DFT results

| compound | symmetry | case | functional | remark | result |
|---|---|---|---|---|---|
| defect complex of an oxygen vacancy and an added hydrogen atom near the a-HfO2/a-InGa3Zn2O8 heterointerface | - | 0.7 Å from interface 1 on the amorphous InGa3Zn2O8 side | HSE06 | one site in one model; a nearby site is lower; a lower state of another sort isn't counted; a lower structure may be missing; the passivant doesn't stay bonded at the defect; not checked against measurements | energy gain on capture of a free H atom (positive if bound) without change of the charge state +2 1.55 eV |
| F⁻ coordination to aqueous [RuF3(H2O)3] forming [RuF4(H2O)2]⁻ with loss of H2O | - | - | ωB97M-V/SMD//B3LYP-D4 with 12 explicit outer waters | this method missed its lab check; the method's mean absolute error on like measurements is 1.8 log units | lg K for complex formation at 25 °C -1.0; standard reaction Gibbs energy at 25 °C 5.8 kJ/mol |
| amorphous InGaZnO4 of low density (5.53 g/cm³) | - | In atom (with a share of the trapped electrons; neighbours O at 2.17, 2.22, 2.23 and 2.27 Å; nearest metal Ga at 2.73 Å; 1.53 Å from the defect) at an O vacancy (charge 0; the missing O was bonded to 2 In and 1 Ga; nearest metals In at 1.5 Å, Ga at 1.7 Å, In at 2.5 Å, Zn at 3.2 Å and In at 3.5 Å) | r2SCAN | such values missed their lab check, which had only other elements; a learned potential made the glass | ¹¹⁵In NQCC (C_Q) -158 MHz; EFG asymmetry parameter η 0.50 |
| gas-phase reaction Ru(cyclo[CHCHCHCHN])(EtCp) + Si(OH)(NH2)3 → Ru(cyclo[CHCHCHCHN])(OSi(NH2)3) + EtCpH | - | second reactant: a molecular model of a silanol on nitride; surface modeled: silicon nitride; EtCpH: 1-ethylcyclopentadiene | PW6B95-D3(BJ)//ωB97X-D3(BJ) | not checked against measurements; the new group bends back onto the metal, which a surface may not allow | enthalpy change of the reaction at 298 K 202.4 kJ/mol |
| *MoO2Br2 + *Si → *MoO2Br + *SiBr on Mo(110) | - | - | harmonic transition-state theory on optB88-vdW//rev-vdW-DF2 | the same calculation in rev-vdW-DF2 missed its lab check on barriers; a lower path, on which other bonds change too, may exist | log10 of the site-normalized forward rate constant in s⁻¹ at unit coverages, 200 °C 0.1; log10 of the site-normalized forward rate constant in s⁻¹ at unit coverages, 300 °C 2.3; log10 of the site-normalized forward rate constant in s⁻¹ at unit coverages, 400 °C 3.8; log10 of the site-normalized backward rate constant in s⁻¹ at unit coverages, 300 °C 8.6 |
| reaction Ru(PhEt)(chd)* → Ru(cyclo[CH2CHCHCHCHCH])(PhEt)* + H* on Ru(0001) precovered with 1.3 PhEt per nm² | - | 1.59 nm² cell, PhEt: ethylbenzene, chd: 1,3-cyclohexadiene | harmonic transition-state theory on RPBE//rev-vdW-DF2 | may be too fast, as any rise to the separated fragments isn't counted; the reactant is unbound in this method, so this means little | log10 k_fwd (s⁻¹) at 200 °C 8.1; log10 k_fwd (s⁻¹) at 300 °C 9.0; log10 k_fwd (s⁻¹) at 400 °C 9.6 |
| sixth intermediate in the aqueous cleavage of the Si-O bond of Si(NH2)2(OH)-OSiH3 (a cluster model of silicon oxynitride) by water (helped by H3PO4) | - | 3 further explicit waters, etchant at 1 mol/L, associative path; at this point: adduct | B3LYP-D4/C-PCM | - | Si–O(leaving group) distance 1.718 Å |
| clean 2×1-reconstructed Si(001) surface | - | band of the P-H stretch of PH2 bonded to Si (2 modes per cell) at the reacting site after the step PH3(g) → PH2* + H* (at the two atoms of one dimer (bare Si and bare C)), cell area 2.4 nm² | rev-vdW-DF2 | not checked against measurements; the product may have lower forms | IR intensity per cell with the field normal to the surface 2.7 km/mol |
| amorphous In-Zn oxide (In:Zn = 1:3) | - | O atom (bonded to 3 In and 1 Zn; 3.63 Å from the defect) at an O vacancy holding one H (charge +1; as H on metal; the missing O was bonded to 1 In and 3 Zn; nearest metals Zn at 2.0 Å, Zn at 2.0 Å, In at 2.4 Å, Zn at 2.4 Å and Zn at 3.2 Å) | r2SCAN | not checked against measurements; a learned potential made the glass; without the cell's charged background, about 0.2 eV higher per unit of positive charge; with the core hole its sign may differ | O 1s binding energy shift in the initial-state approximation, relative to the O mean in the pristine film 0.34 eV; initial-state contribution to the O 1s binding energy shift, referenced to the same atom with no defect present 0.03 eV |
| lanthanum- and gadolinium-doped Pca2_1 HfO2 with the two dopants on 3.12% and 3.12% of the cation sites respectively and 1.56% of the O sites vacant for charge compensation | - | stress-free, one SQS (Hf30LaGdO63), homogeneous switching, polar layers become spacers and spacers become polar | PBEsol | the same calculation in r2SCAN+rVV10 missed its lab check; another path to the same state is lower; real films switch at far lower fields | intrinsic coercive field from the maximum slope of the switching path, forward 16.1 MV/cm; backward intrinsic coercive field (maximum-slope estimate from the switching path) 13.9 MV/cm |
| (0001) surface of rhenium carrying 3.8 Cl per nm² on the terrace | - | etch step *ReCl + *Cl → ReCl2(g) (the Re is an adatom, and takes Cl from the terrace), 1.05 nm² surface cell | rev-vdW-DF2//r2SCAN+rVV10 | not checked against measurements; the open-shell product is less sure | overall reaction energy to the desorbed products 6.17 eV; desorption energy of the product molecule 6.18 eV; ΔE_des of the volatile product from its most stable adsorbed configuration located 6.25 eV |
| beta-Ga2O3 | C2/m | Ga_i-N_O, charge +2, at a 3-fold site of O and a 4-fold site of Ga, C1 but nearly Cs symmetry, local vibrational mode: the only one, mainly a stretch of Ga-N | r2SCAN | - | fraction of the mode's kinetic energy localized on the defect's N atom 0.78; fraction of the mode's kinetic energy on a Ga atom 1.80 Å from the defect's N atom 0.07 |
| SF5⁻ formation by electron attachment to gas-phase SF5Cl with loss of a neutral chlorine atom | - | - | r2SCAN-D4//ωB97X-D3(BJ) | not checked against measurements | reaction threshold energy from thermochemistry at 0 K -1.54 eV |
| the reaction Rh(C2H4)2(Cp)* + H* → Rh(C2H4)2* + CpH* on Si-terminated MnP-type RhSi(011) (axes b < a < c) | - | - | optB88-vdW//rev-vdW-DF2 | this method puts whole depositions too far uphill | reaction energy E_rxn, non-interacting separate adsorbates -2.07 eV |
| [WOF6]²⁻(aq) | - | seven-coordinate pentagonal bipyramid, singlet spin state | ωB97M-V/SMD//B3LYP-D4 with 12 explicit outer waters | - | summed IAO partial charge of the outer waters -0.34 e |
| aluminum nitride AlN | - | V_Al-O_N, charge 0, spin 1, about Cs symmetry, nucleus: O with 3 Al at 1.82 Å, part of the defect, 3.55 Å from the atom with the most spin | PBEsol on HSE06 geometries | - | isotropic ¹⁷O HFCC 0.88 MHz; anisotropic ¹⁷O hyperfine coupling constant b (A∥ = a + 2b) 0.06 MHz; electric quadrupole interaction constant eQV_zz/h of O-17 3.23 MHz; net spin within the atom's Voronoi cell 0.001 electrons |
| substitutional Cl on Ni sites at the Σ3 (111)[1-10] STGB in CsCl-structured NiAl | - | 1.76 solute atoms/nm² | RPBE | not checked against measurements | ΔE_seg, most stable site, referenced to the like site in bulk NiAl (negative for binding) -1.40 eV |
| amorphous In-Ga-Zn-O (In:Ga:Zn = 4:2:3) | - | In atom (bonded to 6 O; 2.66 Å from the defect) at interstitial H (charge +1; as a hydroxyl; nearest metals Ga at 2.4 Å, In at 2.7 Å, Ga at 2.8 Å, In at 2.8 Å and In at 2.8 Å) | r2SCAN | such values missed their lab check, which had only other elements; a learned potential made the glass | ¹¹⁵In NQCC (C_Q) -145 MHz; EFG asymmetry parameter η 0.61 |
| elementary step hfac* + N2H4* → H(hfac)* + NH2NH* over Ir(211) | - | Hhfac: hexafluoroacetylacetone (enol), hfac: hexafluoroacetylacetonate | rev-vdW-DF2 | - | length of the breaking N-H bond in the transition state 1.25 Å; oxygen-hydrogen distance in the activated complex (bond being formed) 1.25 Å; modulus of the imaginary harmonic frequency of the transition structure on a rigid slab 922 cm⁻¹; net atomic Bader charges summed over the adsorbate in the transition state -0.61 e; E_ZPE(TS) − E_ZPE(IS) -0.11 eV |
| Σ7 (41-50)[0001] symmetric tilt grain boundary in hcp Zr | - | - | r2SCAN | this method missed its lab check; r2SCAN puts another bulk phase lower; a lower structure may exist; may depend on the cell's size; the boundary is a wide layer | GB energy 0.525 J/m^2; boundary excess volume Vxs per unit area 0.08 Å |
| amorphous In-Zn oxide (In:Zn = 1:1) | - | Zn atom (bonded to 4 O at 1.90 to 2.16 Å), defect-free, quenched sample 2 | LAK on r2SCAN geometries | such values missed their lab check; a learned potential made the glass | C_Q(⁶⁷Zn) 35.5 MHz |
| the gas-phase dissociation 4-MeOC6H4NH2 → C6H6N (SMILES Nc1cc[c]cc1) + OCH3 | - | parent molecule: 4-methoxyaniline | PBE0-D3(BJ)//ωB97X-D3(BJ) | not checked against measurements | bond dissociation energy at 0 K 4.15 eV |
| calcium fluoride CaF2 | Fm-3m | fluorite, sheared on the (001) plane in the [110] direction, all other stresses relaxed to zero | RPBE | - | Cauchy shear stress at 1.4% shear strain 0.32 GPa; Cauchy shear stress at 3.5% shear strain 0.79 GPa; Cauchy shear stress at 7% shear strain 1.53 GPa; Cauchy shear stress at 10.5% shear strain 2.17 GPa; Cauchy shear stress at 14% shear strain 2.65 GPa; Cauchy shear stress at 17.5% shear strain 2.93 GPa |
| aqueous conversion of [HfCl(OH)(H2O)6]²⁺ (dodecahedral, singlet) to [HfCl(OH)(H2O)5]²⁺ (pentagonal bipyramidal, singlet) | - | liquid water as the balancing species | ωB97M-V/SMD//B3LYP-D4 with no outer waters | not checked against measurements | standard Gibbs free energy change at 25 °C -3.5 kJ/mol |
| F* + NH3* → HF* + NH2* on Al-terminated RuAl(100) | - | - | harmonic transition-state theory on r2SCAN+rVV10//rev-vdW-DF2 | the same calculation in rev-vdW-DF2 missed its lab check on barriers; a lower minimum lies just before the saddle | log10 of the site-normalized forward rate constant in s⁻¹ at unit coverages, 200 °C -6.7; log10 of the site-normalized forward rate constant in s⁻¹ at unit coverages, 300 °C -3.4; log10 of the site-normalized forward rate constant in s⁻¹ at unit coverages, 400 °C -1.1 |
| solid Mo(C12H18)(CO)3 (C12H18 has SMILES Cc1c(C)c(C)c(C)c(C)c1C) | - | molecular crystal, space group Pbca, 8 formula units per primitive cell, hypothetical packing copied from the Cr analogue | rev-vdW-DF2 | - | density 1.618 g/cc; shortest of the three unit-cell edge lengths 13.563 Å; middle lattice constant 13.643 Å; max(a, b, c) 15.187 Å |
| initially bare anatase TiO2(101), after replacing 2.6 O per nm² by S | - | 1.16 nm² surface cell | r2SCAN+rVV10 | from a provisional projection | ⟨ICOHP⟩ of intact Ti–O back bonds, before modification, surface Ti sites taking up 1 added S -4.08 eV; ⟨ICOHP⟩ of intact Ti–O backbonds, after modification, surface Ti with 1 added S -4.20 eV |
| interstitial H near the interface of SiO2 on Si(110) | - | 0.0 Å into the Si from interface 2, bonded to 1 O at charge +1, bonded to 1 Si at charge -1 | TASK | one site in one model; its depth differs with its charge; the same calculation in HSE06 missed its lab check | effective correlation energy U_eff at charge state 0 -0.20 eV |
| ordered GeSe0.75S0.25 | P-1 | point defect F_S, chemically ordered alloy | r2SCAN+rVV10 | - | Bader charge of the F atom in charge state +1 -0.77 e; Bader charge of the F atom in charge state -1 -0.79 e |
| amorphous In-Ga-Zn-O (In:Ga:Zn = 5:1:3) | - | O atom (bonded to 1 In and 3 Zn at 1.92 to 2.25 Å), defect-free, melt-quenched sample 3 | r2SCAN with semicore states | such values missed their lab check; a learned potential made the glass | ¹⁷O quadrupole coupling constant (C_Q) 2.99 MHz |
| β-Si3N4(0001) with 6.0 NH2/nm² and 6.0 NH/nm² | - | band of the Mo-N stretch of NH2 bonded to Mo (one mode per cell) at the reacting site after the step N-MoF5* + NH3 → N-MoF4(NH2)* + HF (earlier: MoF6 binds at N-H and loses F as HF; one surface proton had also moved), cell area 1.5 nm² | PBEsol | such values missed their lab check in r2SCAN+rVV10; the product may have lower forms; less sure, as it couples to atoms that were held | vibrational frequency in the harmonic approximation 681 cm⁻¹ |
| rutile GeO2 | P42/mnm | vacancy on O's site, charge +2, no free-carrier scattering, 1e20 defects/cm³, 300 K, relaxation-time approximation | r2SCAN + T-matrix and Boltzmann transport | this method missed its lab check on dopants that give free carriers; the defect's scattering is probably a little low; a lower structure may have been missed; this charge state may not be the stable one | cut-off frequency below which phonon modes account for 50% of the lattice heat conduction 3.6 THz; MFP below which phonons contribute 50% of the lattice thermal conductivity 67 nm |